First-principles data

We ran PBE on FeP$_4$ (C2/c, #15) and found that its CBM effective mass is 0.90 mₑ.
When La$_2$MgSi$_2$ (P4/mbm, #127) is calculated with PBEsol, the V/N is 24 Å³/atom.
When SrSn$_2$P$_2$ (R$\bar{3}$m, #166) is calculated with r2SCAN, the formation energy is -0.6 eV atom⁻¹.
We ran r²SCAN's bands fitted to HSE06's (with spin-orbit coupling) on AgScTe$_2$ (R$\bar{3}$m, #166) (temperature: 600, bands: hse06, doping: 19) and found that its signed HSE06+SOC energy gap of the underlying bands (negative = overlap) is 0.73 eV.
When Ti$_2$O$_3$F (P4/mmm, #123) is calculated with PBEsol with the coupling to phonons, the Sommerfeld constant γ is 4.24 mJ/(mol K²).
We ran r²SCAN+D4 on HfSeCl$_2$ (Immm, #71) and found that its formation energy is -1.7 eV atom⁻¹.
We ran r²SCAN+rVV10 on antifluorite Na$_2$O and found that its net magnetic moment μ is 0.0 μB per atom.
When Hg$_2$Pt$_3$O$_8$ (P6$_3$/mmc, #194) is calculated with r2SCAN, the formation energy is -0.5 eV atom⁻¹.
When K3(CO3)F (R3m) is calculated with r2SCAN, the density is 2.53 g/cm³, the energy above the convex hull of competing phases is 30 meV atom⁻¹ and the E$_{coh}$ per atom is 4.58 eV atom⁻¹.
We ran r2SCAN on LiMnAs (R$\bar{3}$m, #166) and found that its largest principal effective mass of holes is 26.88 mₑ, its vertical energy spacing from the valence band edge to the next band below is 0.00 eV, its minimum interband spacing to the next-higher band over near-edge electron states is 0.68 eV and its minimum splitting between the top two valence bands near the VBM is 0.00 eV.
When YAgSn (P63mc) is calculated with r2SCAN, the solar absorptance of a flat surface is 50 %, the −Re(ε)/Im(ε) at a wavelength of 633 nm is 0.00, the reflectivity R(λ = 633 nm) is 59 %, the daylight transmittance at a film thickness of 10 nm is 18 %, the polarization contrast in reflectance at 633 nm is 5 points and the avg. imaginary dielectric constant from band-to-band transitions (800–2500 nm) is 11.8.
We ran r2SCAN on BaSiH (Cmcm, #63) and found that its formation energy is -0.5 eV atom⁻¹.
We ran r²SCAN+rVV10 on SrZr$_2$N$_3$ (P$\bar{3}$m1, #164) and found that its ω$_p$,mid/ω$_p$,max (principal values) is 1.
We ran r²SCAN, averaged at 300 K on K2TiTeO6 (Fm-3m) and found that its avg. m$_h$* is 1.86 mₑ.
When ScNbN$_2$ (R3m, #160) is calculated with r2SCAN, the net magnetic moment μ is 0.0 μB per atom.
We ran r2SCAN on RbScCl$_2$F$_2$ (P4/mmm, #123) and found that its formation energy is -3.2 eV atom⁻¹.